manganese zirconium nitride Mn₂ZrN₄ in Fd3̄m; r²SCAN; largest atomic moment: 2.70 μB; magnetisation: 0.92 T; lead of parallel spins over the best other order: 3.4 meV per magnetic atom